{"formula": "LiPdGa2", "sg": "P4/mmm", "case": "P4/mmm order with 67% unlike pairs", "xc": "AM05", "remark": "doubtful: it includes the strain energy of another functional's geometry", "relative energy vs. Fm-3m ordering [meV per atom]": 83.15}